Simulation summary

Within r2SCAN+U, MgFe2(PO4)2(OH)2·8H2O (P-1) is found to have a Fe 3d orbital occupancy per atom of 5.6, an iron 3d band centre (filled states only, valence band top at zero) of -5.68 eV, a H 1s orbital occupancy per atom of 0.3, a hydrogen 1s band centre (filled states only, valence band top at zero) of -6.86 eV, a P 3p orbital occupancy per atom of 1.0 and a phosphorus 3p band centre (filled states only, valence band top at zero) of -4.88 eV.

Ni2Te3 (R-3c) was studied in r2SCAN meta-GGA, where its ε″ (interband, 3 eV) equals 10 and its ε″ (interband, 5 eV) equals 5.1.